Crystal	Space group	Case	Method	Remark	Result
K2BaIrO4	I-4m2	+1% biaxial strain in the (001) plane	HSE	-	largest atomic spin magnetic moment 1.735 μB; strain-induced change in total energy 1.461 meV/atom; average in-plane stress (tensile positive) 1.744 GPa
inverse spinel Ga2NiO4	No. 74	-	LDA+U	-	largest atomic spin magnetic moment 1.748 μB
CmCl3	No. 176	+3.6% shear strain between [11-20] and [1-100]	LDA+U+SOC	-	largest atomic spin magnetic moment 6.421 μB; magnitude of the largest atomic orbital magnetic moment 0.110 μB
C7H7Cl2CuN7	P-1	at 1.5 GPa	PBEsol+SOC	-	largest atomic spin magnetic moment 0.506 μB; magnitude of the largest atomic orbital magnetic moment 0.068 μB
Na3Mn2BiO6	C2/m	at 5 GPa	r²SCAN-L	-	largest atomic spin magnetic moment 3.529 μB
BrFeO	No. 13	-	HSE	-	largest atomic spin magnetic moment 4.096 μB
Cs2F5Mn	No. 123	-	LDA+U	not the ground state	largest atomic spin magnetic moment 3.732 μB
O4Te3U4	No. 139	+3% uniaxial strain along [001]	GGA-PBEsol	-	largest atomic spin magnetic moment 1.895 μB; strain-induced change in total energy 2.333 meV/atom; stress along the uniaxial loading direction (positive for tension) 1.001 GPa